DFT results

With scalar-relativistic r2SCAN, we obtain for the isolated neutral Al–Fe diatomic system (lowest electronic state identified) a highest occupied one-electron energy level at an internuclear separation of 1.6 Å of -3.96 eV, a highest occupied one-electron energy level at an internuclear separation of 1.8 Å of -3.89 eV, a highest occupied one-electron energy level at an internuclear separation of 2 Å of -4.06 eV and a highest occupied one-electron energy level at an internuclear separation of 2.2 Å of -4.23 eV.

With B3LYP-D4/C-PCM, we obtain for the aqueous cleavage of the In-Sb bond of In(OH)2(H2O)-SbH2 (a cluster model of InSb) by water (3 further explicit waters, in pure water, hydrolysis) (remark: this method missed its lab check; the metal has fewer neighbors than in many solids, so may react far more easily than its film; the metal may hold too few waters; ωB97M-V's barriers on metals are below measured ones) an increase in Gibbs energy at 25 °C across the pair of points setting the barrier in ωB97M-V of 130.6 kJ/mol.

Calculations on the (023) twin boundary in C54-phase TiSi2 (a < b < c) with RPBE (remark: not checked against measurements) yield a GBE (grain boundary energy) of 1.457 J/m².

Calculations on the fourth intermediate in the aqueous cleavage of the V-O bond of VO(OH)2-OVO(OH)2 (a cluster model of V2O5) by H2O2 (keeping its O-O bond) (3 further explicit waters, etchant at 1 mol/L, a path on which the metal first binds the new group; at this point: with the bond whole and a new group other than water on the metal) with ωB97M-V/SMD//B3LYP-D4 yield a Wiberg bond index of the V–O bond to the leaving group of 0.49, a central V atomic charge (IAO) of 1.46 e and an IAO charge on the leaving O of -0.79 e.

With r2SCAN (VASP), we obtain for Sb_Si at the ISF on the (111) plane in Si (space group Fd-3m, #227) (charge state +1, relative to its bulk site) (remark: not checked against measurements; may be wrong, to judge by measurements) a site energy at 0.4 Å from the fault center (hexagonal stacking) of -0.050 eV, a site energy at 2.8 Å from the fault center (hexagonal stacking) of -0.043 eV, an E_site at d = 3.6 Å from the fault center (cubic layer) of -0.005 eV, an E_site at d = 5.9 Å from the fault center (cubic layer) of 0.001 eV and an E_site at d = 9.8 Å from the fault center (cubic layer) of 0.000 eV.

With RPBE//r2SCAN+rVV10, we obtain for the reaction H2 → H* + H* (on the surface's metal atoms) on W(110) with a (2×1) overlayer of 0.5 ML O in threefold hollow sites (1.13 nm² surface unit cell) (remark: r2SCAN+rVV10 missed its lab check on barriers) a reaction barrier from the adsorbed state of 0.23 eV and a transition-state energy referenced to the reactants at infinite separation of 0.25 eV.

Calculations on an Y_Si center in β-Si3N4 (space group P63/m, #176) (charge +1, spin 1, about Cs symmetry, nucleus: Y with 7 N at 2.20 to 2.91 Å, part of the defect, 4.05 Å from the atom with the most spin) with r2SCAN on HSE06 geometries yield a Voronoi spin population of the atom of 0.001 electrons.

With transition-state theory on rev-vdW-DF2//r2SCAN+rVV10, we obtain for the reaction [C4H7O]* + Mo(NtBu)2(NMe2)2 → NMe2* + [C4H7O]Mo(NtBu)2(NMe2)* (Mo(NtBu)2(NMe2)2 = bis(tert-butylimido)bis(dimethylamido)molybdenum) at a full inhibitor layer of butanal (bound by butanal → C4H7O* + ½ H2; 5.9 per nm²), less one molecule per cell, on clean (110) facet of Mo (surface cell area 1.54 nm², p = 10 Pa) (remark: not checked against measurements; from a constrained structure, not a true saddle; the final products' energy is unknown; with estimated vibrations) a log10 of net reaction events per site per second at 150 °C, disregarding competing reactions of -68.0, a log10 of net reaction events per site per second at 250 °C, disregarding competing reactions of -56.3 and a log10 of net reaction events per site per second at 350 °C, disregarding competing reactions of -48.2.

Calculations on the reaction AlCpCl* → Al(Cp)* + Cl* on Al-terminated RuAl(100) with harmonic transition-state theory on r2SCAN+rVV10//rev-vdW-DF2 (remark: the same calculation in rev-vdW-DF2 missed its lab check on barriers) yield a 200 °C forward rate constant, log10(k/s⁻¹) of 8.6, a 300 °C forward rate constant, log10(k/s⁻¹) of 9.7 and a 400 °C forward rate constant, log10(k/s⁻¹) of 10.2.

Calculations on the aqueous cleavage of the Si-Si bond of SiH3-SiH3 (a cluster model of silicon) by water (helped by HF) (adduct-free direct pathway, 1 M etchant, 3 added explicit waters) with ωB97M-V/SMD//B3LYP-D4 (remark: this method missed its lab check) yield a ΔG‡ at 25 °C (maximum rise in G from the reactants or any prior minimum) of 137.4 kJ/mol, a common logarithm of the transition-state theory (TST) rate per bond per second in 1 molar etchant at 25 °C of -11.3 and a common logarithm of the per-bond second-order rate constant k_2 in L mol⁻¹ s⁻¹ (Eyring theory, 25 °C, infinite dilution) of -11.3.

Calculations on the aqueous cleavage of the Si-H bond of Si(NH2)3-H (a cluster model of hydrogen-rich nitride or polysilazane) by water (associative pathway in pure water, 3 extra explicit H2O) with PBE0-D3(BJ)/SMD//B3LYP-D4 (remark: this method missed its lab check; the change with temperature is unreliable; probably overstates the barrier, as another protonated group would leave first) yield a log10 of the reaction rate per bond in 1/s from the Eyring equation for pure water at 80 °C of -1.1 and a log10 of the reaction rate per bond in 1/s from the Eyring equation for pure water at 160 °C of 1.1.

With r2SCAN with HSE06 band edges + a polaron self-interaction correction, we obtain for Na on Ga's site in zinc-blende GaAs (space group F-43m) (remark: spin-orbit coupling matters here, and is left out; may be too deep) a (-/2-) defect level above the top of the valence band of 0.77 eV and a (-/2-) defect level below the bottom of the conduction band of 0.59 eV.